Calculated properties

Ag4CuTe3Se8 (C2/m) by r2SCAN => formation enthalpy 0.0 eV atom⁻¹
La6CBi3 (P21/c) by r2SCAN+rVV10 => Fermi-level DOS projected onto La 5d orbitals (per eV per La atom) 0.75, Fermi-level DOS projected onto La 4f orbitals (per eV per La atom) 0.067, Fermi-level DOS projected onto C 2p orbitals (per eV per C atom) 0.099, Fermi-level DOS projected onto Bi 6s orbitals (per eV per Bi atom) 0.008, Fermi-level DOS projected onto Bi 6p orbitals (per eV per Bi atom) 0.092
PuPoO4 (I4_1/amd) by r2SCAN+U => EFG tensor eigenvalue Vzz for Po -3.05 ×10²¹ V/m², Po-site field-gradient asymmetry parameter 0.61, EFG tensor eigenvalue Vzz for O -3.68 ×10²¹ V/m², O-site field-gradient asymmetry parameter 0.99, abs(CQ) for O 2.28 MHz, highest O NQR frequency 0.603 MHz
Cu-Au-Al compound Cu2Au5Al (Pbam) by r2SCAN => small-sphere absorption in water over the 400–700 nm range 25 μm²/μm³, small-sphere absorption in water over the 700–1350 nm range 1.7 μm²/μm³
Fr3O4At (Imm2) by r2SCAN+rVV10 => electron DOS effective mass 2.8 m_0, effective density of states at the conduction band edge at 300 K 1.2e+20 per cm³, splitting between the lowest and second-lowest conduction bands 0.50 eV, effective mass (holes) 1.3 m_0, hole density-of-states effective mass 6.7 m_0, effective valence band density of states (300 K) 4.4e+20 per cm³
BiSe2 (C2/m) by r2SCAN+rVV10 => electron effective mass m* 0.19 m_0
Sr-Pd compound Sr4Pd (Pm-3m) by r2SCAN (remark: metallic, and in good metals electrons carry most of the heat) => B/G 1.68, speed of sound (longitudinal) 3.30 km s⁻¹, vt 1.90 km s⁻¹, Debye-averaged speed of sound 2.11 km s⁻¹, θD 176 K, lower limit of lattice thermal conductivity 0.31 W/(m·K)
lanthanum plutonium nitride LaPuN3 (P-1) by HSE06 => calculated smallest direct gap 1.68 eV
potassium plutonium aluminum antimonide K2PuAl2Sb4 (C2/m) by r2SCAN+rVV10 => formation enthalpy -0.6 eV atom⁻¹
Cu-Au compound Cu13Au2 (P-1) by r2SCAN => Fermi-level DOS projected onto Cu 3d orbitals (per eV per Cu atom) 0.096, Fermi-level DOS projected onto Au 5d orbitals (per eV per Au atom) 0.083
cesium potassium technetium oxide Cs3KTc2O8 (C2/m) by HSE06 => size of the largest magnetic moment inside any technetium atomic sphere 0.42 μ_B
Sc2Rh3Sn (P-3m1) by r2SCAN => average Bader volume of Sc 9.9 Å³, average Bader volume of Rh 20.5 Å³, average Bader volume of Sn 17.3 Å³
sodium lithium calcium chloride Na2LiCaCl5 (Cmc2_1) by r2SCAN+rVV10 => EFG tensor eigenvalue Vzz for Li 0.095 ×10²¹ V/m², Li-site field-gradient asymmetry parameter 0.64, abs(CQ) for Li 0.092 MHz, highest Li NQR frequency 0.049 MHz, EFG tensor eigenvalue Vzz for Ca 0.69 ×10²¹ V/m², Ca-site field-gradient asymmetry parameter 0.89
barium cadmium phosphide BaCd2P2 (P-3m1) by r2SCAN+rVV10 => B0 59 GPa
Ca-In-Al compound Ca6In5Al (Cmmm) by r2SCAN => formation enthalpy -0.5 eV atom⁻¹
Fe-Rh-Pt compound Fe5Rh2Pt (I4/mmm) by r2SCAN => unscreened intraband plasma energy 5.25 eV, plasmonic figure of merit −ε′/ε″ at 633 nm 0.05, solar absorptivity of the opaque material 37 %, visible light transmittance of a 10 nm film 21 %, energy width ΔE of the hyperbolic window 0.00 eV, average interband ε₂ between 800 and 2500 nm 40
CsC4O3N2H4I (P-1) by r2SCAN => distance to the convex hull 79 meV/atom, cohesive energy 4.73 eV atom⁻¹, ρ 2.71 g/cc, formation energy with SOC -0.741 eV atom⁻¹
Ta4CSe5 (C2/m) by r2SCAN => electron occupation of the 5d subshell per tantalum atom 3.9, electron occupation of the 2p subshell per carbon atom 3.3, occupied C 2p band center relative to the Fermi level -5.73 eV, electron occupation of the 4p subshell per selenium atom 4.4, occupied Se 4p band center relative to the Fermi level -4.07 eV
strontium yttrium silver sulfide SrYAgS3 (C2/m) by r2SCAN => distance to the convex hull 4 meV/atom, cohesive energy 4.82 eV atom⁻¹, ρ 4.52 g/cc
Li2BaCoO4 (I-42m) by r2SCAN+U shifted to the HSE06 gap => RI (long-wavelength limit) 2.03, high-frequency dielectric constant 4.10, optical constant n at 589 nm 2.15, long-wavelength birefringence 0.023, birefringence at 589 nm 0.009, Abbe no. 9.0
Sr-In-Ga compound Sr2InGa (P2_1/m) by r2SCAN => Js 0.001 T, DOS spin polarization at EF -3 %
Y3Zn3In2 (Cmcm) by r2SCAN => EFG tensor eigenvalue Vzz for In 7.42 ×10²¹ V/m², In-site field-gradient asymmetry parameter 0.63, abs(CQ) for In 138 MHz, highest In NQR frequency 22.3 MHz
strontium ruthenium oxide SrRuO3 (C2/c) by r2SCAN => electron occupation of the 4d subshell per ruthenium atom 5.9, occupied Ru 4d band center relative to the Fermi level -3.90 eV, electron occupation of the 2p subshell per oxygen atom 5.0, occupied O 2p band center relative to the Fermi level -4.53 eV
Zr2V4Zn3N3 (C2/c) by r2SCAN => B0 179 GPa